Simulation summary

Q: What does HSE06 on r²SCAN geometries give for an O atom (bonded to 2 In and 2 Ga at 1.89 to 2.27 Å) in amorphous In-Ga-O with In:Ga = 2:1 (melt-quench model no. 3, without defects) (remark: such values missed their lab check; a learned potential made the glass; the sign means little, as η is near 1)?
A: The ¹⁷O quadrupolar coupling constant C_Q is 3.20 MHz.

Q: What does DFT (r2SCAN) give for a Ga atom (bonded to 4 O; 2.79 Å from the defect) at an O vacancy (charge 0; the missing O was bonded to 3 Ga; nearest metals Ga at 1.5 Å, In at 2.2 Å, Ga at 2.8 Å, Ga at 2.9 Å and Ga at 3.4 Å) in amorphous In-Ga oxide (In:Ga = 1:2) (remark: such values missed their lab check; a learned potential made the glass)?
A: The ⁷¹Ga quadrupole coupling constant (C_Q) is 13.2 MHz and the quadrupole asymmetry parameter η is 0.49.

Q: What does ωB97X-D3(BJ) give for the transition state (TS) of VCl$_4$ + SiH$_3$N(CH$_3$)$_2$ → V(N(CH$_3$)$_2$)Cl$_3$ + SiH$_3$Cl, a gas-phase ligand exchange (reaction path with spin multiplicity 2)?
A: The forming Si–Cl bond length is 2.30 Å and the Mayer bond order of the forming Si-Cl bond is 0.65.

Q: What does r²SCAN ΔSCF on r²SCAN+rVV10 geometries give for a C atom (bonded to 3 H, and to Ga of the surface) of intact adsorbed AlMe3 on bare GaN(10-10) (coverage 1.01 per nm²) (remark: not checked against measurements; partly dissociated, with a bond stretched by over 18%; at best metastable, as a reacted form is lower)?
A: The ΔE$_B$(C 1s) relative to gaseous Me3Al (reference C bound to 3 H and Al) is -0.19 eV, the initial-state term of the carbon 1s core-level shift (CLS), taking carbon bonded to 3 H and Al in an isolated Al(CH₃)₃ molecule as zero is 1.62 eV and the final-state (screening) contribution to the C 1s core-level shift relative to C bonded to 3 H and Al in gaseous AlMe3 is -1.81 eV.

Q: What does DFT (r2SCAN) give for Ba substituting for Hf adjacent to the Li interstitial in m-HfO$_2$ (net charge -1 e)?
A: The Bader charge on a single O atom at 3.0 Å from the defect centre is -1.35 e, the 2-atom average of the O net atomic charge (Bader) at 3.2 Å from the defect center is -1.33 e, the Bader charge on a single O atom at 3.4 Å from the defect centre is -1.40 e, the Bader charge on a single O atom at 3.9 Å from the defect centre is -1.27 e, the Bader charge on a single O atom at 4.0 Å from the defect centre is -1.34 e and the Bader charge on a single O atom at 4.1 Å from the defect centre is -1.39 e.

Q: What does DD-PBE0 on HSE06 geometries give for W on Hf's site in HfZrO4 (Pc) (polar orthorhombic phase, Hf and Zr in alternate (001) planes, charge +1, spin 1/2, about C1 symmetry, nucleus: Zr with 7 O at 2.02 to 2.27 Å, 3.42 Å from the atom with the most spin) (remark: hardly checked against measurements for such a metal; the isotropic part lacks core polarization)?
A: The axial hyperfine parameter b of ⁹¹Zr (defined by A∥ = a + 2b) is -0.77 MHz.

Task: estimate the r²SCAN with half a core hole result for an O atom (neighbours Ga at 1.92 Å (which has 4 O), Ga at 1.97 Å (4 O), In at 2.18 Å (5 O); 2.51 Å from the defect) at an O vacancy (charge +2; the missing O was bonded to 1 In and 2 Ga; nearest metals Ga at 2.3 Å, In at 2.3 Å, Ga at 2.8 Å, Ga at 3.2 Å and Ga at 3.2 Å) in amorphous In-Ga-Zn-O (In:Ga:Zn = 1:3:2) (remark: such values missed their lab check; a learned potential made the glass).
Answer: defect-induced shift of the same atom's O K-edge onset -0.63 eV and O K-edge XANES centroid shift (same atom, with defect minus without) -0.24 eV

Task: estimate the rev-vdW-DF2 result for the surface reaction Rh(CH$_2$CHCH$_2$)(CO)$_2$_ads → Rh(CO)$_2$_ads + CH$_2$CHCH$_2$_ads on Rh(211) with an O precoverage of 7.5 × 10¹⁴ atoms/cm² (1.07 nm² surface supercell) (remark: this method missed its lab check on clean surfaces' barriers; the layer rearranges into a higher form than its reference, and a lower one may exist).
Answer: E$_{TS}$ − E$_{IS}$, with the adsorbed reactant as initial state 0.29 eV and apparent activation energy relative to the gas-phase reactant -2.16 eV

Q: What does harmonic transition-state theory on optB88-vdW//rev-vdW-DF2 give for the reaction cyclo[CH(SiH)CHCHCHCH]* → (Cp)* + SiH* on Si-terminated Mo5Si3(110) (remark: the same calculation in rev-vdW-DF2 missed its lab check on barriers)?
A: The log10(k$_f$/s⁻¹) at 200 °C is 3.1, the log10(k$_f$/s⁻¹) at 300 °C is 4.9, the log10(k$_f$/s⁻¹) at 400 °C is 6.1 and the log10(k$_{rev}$/s⁻¹) at 300 °C, per site at unit coverages is 6.7.

Task: estimate the r²SCAN + one-dimensional multiphonon theory with HSE06 coupling result for Hf substituting for In adjacent to the F interstitial in InGaZnO$_4$ (No. 10) (with an ordered cation distribution, In sublattice site surrounded by 6 O at 2.19 Å on average, net spin moment 1 μB when the charge is +1 and 0 μB when it is 0, in a metastable geometry when it is 0) (remark: other routes probably dominate; such values missed their lab check badly, and real capture can be far faster).
Answer: σ$_n$(T = 300 K) for direct multiphonon capture of an electron at a defect of charge +1 3.3e-16 cm²

Q: What does r²SCAN+rVV10 give for one Ta atom on free-standing monolayer 1H-MoS2 with two S vacancies, one in each face and as close as they can be, at 6% biaxial tension (at the transition state for passing through)?
A: The perpendicular distance from the mid-plane of the sheet is 0.00 Å, the Ta Bader charge is 0.76 e, the Hirshfeld spin population of Ta, N↑ − N↓ is 0.02 Bohr magnetons, the total magnetic moment is 1 Bohr magnetons, the closest Ta–Mo distance is 2.35 Å and the closest Ta–S distance is 2.79 Å.

Task: estimate the DD-PBE0 on HSE06 geometries result for Y substituting for Ge in α-quartz GeO$_2$ (No. 152) (charge +1, spin 1, about C1 symmetry, nucleus: Ge with 4 O at 1.73 to 1.78 Å, 1.78 Å from the atom with the most spin) (remark: a lower, rearranged state exists; the ground state is unsure).
Answer: nuclear quadrupole coupling constant C$_Q$ of ⁷³Ge -9.73 MHz and site spin magnetisation (Voronoi-cell integration) -0.006 electrons

Q: What does hybrid DFT (HSE06) give for an O vacancy with added 2 H near the interface of SiO2 on the polar faces of GaN (0.7 Å into the amorphous SiO2 from interface 1, the Ga face, (0001), of GaN against SiO2) (remark: one site in one model; this method missed its lab check)?
A: The isotropic hyperfine coupling constant A$_{iso}$ of the 69Ga nucleus with the most spin density, charge state +1 is 3076.3 MHz.

Task: estimate the DD-r²SCAN result for Ti substituting for La in hexagonal La$_2$O$_3$ (No. 164) (net spin moment: 1 μB for charge +2, 0 μB for charge +1).
Answer: configuration-coordinate difference ΔQ between the q = +2 and q = +1 equilibrium geometries 3.50 amu^½ Å and largest atomic displacement between the +2 and +1 charge states 0.20 Å

Task: estimate the hybrid DFT (HSE06) result for Y substituting for Al adjacent to Zr substituting for Al in wurtzite AlN (charge -1, spin 1, about Cs symmetry, nucleus: Al with 4 N at 1.86 to 1.89 Å, 2.91 Å from the atom with the most spin, mean of 2 alike) (remark: sensitive to the k-mesh; the isotropic part lacks core polarization).
Answer: ²⁷Al isotropic hyperfine coupling constant 2.22 MHz and ²⁷Al dipolar hyperfine coupling b (A$_∥$ = a$_{iso}$ + 2b) 0.94 MHz

Q: What does harmonic transition-state theory on RPBE//rev-vdW-DF2 give for the elementary step SiH$_3$CH$_3$* ⟶ CH$_3$* + SiH$_3$* on CoSi$_2$(111) (Si termination) precovered with 1.8 PF$_3$/nm² (1.12 nm² surface supercell)?
A: The log10(k$_{rev}$/s⁻¹) at 300 °C, per site at unit coverages is -6.1 and the log10 of the reactive sticking coefficient at 300 °C, neglecting site blocking by the layer is -21.1.

Q: What does HSE06 on r²SCAN geometries give for a Ga atom (bonded to 4 O; 2.89 Å from the defect) at interstitial H (charge +1; as a hydroxyl; nearest metals In at 2.6 Å, Zn at 2.7 Å, In at 2.8 Å, In at 2.8 Å and Ga at 2.9 Å) in amorphous In-Ga-Zn-O (In:Ga:Zn = 5:1:6) (remark: such values missed their lab check; a learned potential made the glass; the sign means little, as η is near 1)?
A: The ⁷¹Ga quadrupole coupling constant (C_Q) is 11.7 MHz.

Task: estimate the CCSD(T)//ωB97X-D3(BJ) result for the gas-phase ion-pair formation e⁻ + LaCl2(OEt) → LaCl2⁺ + OEt⁻ + e⁻ (remark: not checked against measurements).
Answer: thermochemical threshold at 0 K 9.37 eV

Task: estimate the transition-state theory on ωB97M-V//r²SCAN+rVV10 result for the etch step (*Ge)2(*GeH)Ge(SH) + H2O(g) + H2O(g) → (*Ge)(*GeH)Ge(OH)(SH) + *GeH + H2O(g) (H2O breaking the Ge-Ge back bond, with a second H2O as the proton's relay) on Ge(100)-(2×1) with mixed SH/H termination, one SH and one H on every dimer, all SH on a common side of the row (site Ge coordinated initially by S (2.26 Å) plus Ge (2.45, 2.46, 2.50 Å), 1.28 nm² surface cell) (remark: r2SCAN+rVV10 missed its lab check on barriers).
Answer: log10 of the rate constant (s⁻¹) from the adsorbed state at 25 °C -26.4, log10 of the rate constant (s⁻¹) from the adsorbed state at 250 °C -10.2 and log10 of the rate constant (s⁻¹) from the adsorbed state at 600 °C -1.6

Q: What does RPBE//rev-vdW-DF2 give for the elementary step SiH$_3$CH$_3$* → CH$_3$* + SiH$_3$* on the Si-terminated tetragonal MoSi$_2$(112) slab bearing 19.4 Mo per nm² (1.24 nm² surface supercell) (remark: an adsorbed state may be short-lived; it may split as it lands)?
A: The E$_{TS}$ − E$_{IS}$, with the adsorbed reactant as initial state is 0.68 eV.

Task: estimate the r²SCAN-D4/SMD//B3LYP-D4 result for the aqueous cleavage of the Si-O bond of Si(CH=CH2)(CH3)2-OSiH3 (a cluster model of a silylated oxide or low-k film) by HF with H3O⁺ (reactants plus 3 explicit H2O, preformed etchant complex conc. 1 M, direct non-adduct route) (remark: this method missed its lab check).
Answer: free energy of activation ΔG$_{act}$ (25 °C, max. rise from reactants or any prior minimum) 83.7 kJ/mol and log10 of the per-bond transition state theory rate in s⁻¹ at 25 °C with 1 M preformed etchant complex -1.9

Task: estimate the TASK on r²SCAN+rVV10 geometries result for As-doped 2H-MoS$_2$ (P63/mmc) with 1.56% of S sites substituted (5.8×10²⁰ cm⁻³) (bulk layered structure, periodically repeated neutral impurities, r2SCAN+rVV10 lattice of the pure host, spin-orbit coupling not included) (remark: the same calculation in HSE06 missed its lab check).
Answer: m$_{opt}$ (pristine host, rigid-band model, equal hole density) 0.811 m0 and unscreened plasma energy of the undoped host in the rigid-band approximation at the same hole concentration 0.990 eV

Q: What does DFT (r2SCAN) give for an O atom (bonded to 3 In; 3.28 Å from the defect) at an O vacancy (charge +2; the missing O was bonded to 3 In and 1 Zn; nearest metals In at 2.2 Å, In at 2.3 Å, Zn at 2.7 Å, In at 2.7 Å and In at 3.4 Å) in amorphous In-Zn-O with In:Zn = 5:1 (remark: such values missed their lab check; a learned potential made the glass)?
A: The ¹⁷O quadrupolar coupling constant C_Q is 4.76 MHz and the quadrupole asymmetry parameter η is 0.52.

Q: What does harmonic transition-state theory on rev-vdW-DF2 give for the reaction SiH4* → SiH3* + H* on Si-terminated tetragonal WSi2(112) precovered with 6.4 Br per nm² (1.24 nm² cell) (remark: this method missed its lab check on clean surfaces' barriers; the layer has a lower arrangement that the search missed; the surface itself rearranges)?
A: The log10 of the reactive sticking coefficient at 300 °C, neglecting site blocking by the layer is -8.8.